DFT results

Formula; Symmetry; Case; Method; Result
Hf5Fe4Al; P4/mmm, No. 123; point defect Ti_Hf (site 1 of 3), 1 in 20; GGA-PBEsol; "cell parameter a 3.098 Å; c lattice constant 16.12 Å; mean dopant–neighbour distance over the 8 closest atoms 2.639 Å; lattice volume change on a per-atom basis -0.772 %"
WCr4Ga; F-43m; Mo substituting for Cr, 1 in 16; HSE06 hybrid DFT; density of states N(E) averaged over approximately E_F ± 0.4 eV 0.394 states/eV per atom
ZrV2Te6; C2/m, No. 12; isolated sheet, 1 layer; r2SCAN+D3(BJ); "⟨d_NN⟩ 2.734 Å; vertical distance between the top and bottom atoms 3.602 Å; cell parameter a 3.838 Å; cell parameter along the b axis 19.09 Å"
PtAg5; P4/mmm, No. 123; (110) slab, 4.0 Å film; r2SCAN+SOC; WF 4.65 eV
Sr2AuCu; P21/m; (010) surface, 8.9 Å film; HSEsol+SOC; calculated band-gap energy 0.00 eV
Nb2IrSi2; C2/m; neutral Ir vacancy, 30-atom cell; r2SCAN meta-GGA; "mean outward NN displacement Δr around the defect -0.215 Å; maximum host-atom displacement 0.268 Å"
SrIr2Si2; P4/nmm; (100) surface, 8.3 Å film; r2SCAN meta-GGA; density of states N(E) averaged over approximately E_F ± 0.2 eV 0.542 states/eV per atom
TaRuRhGa; I-4m2; (100) surface, 10.3 Å film; TM; density of states N(E) averaged over approximately E_F ± 0.2 eV 0.676 states/eV per atom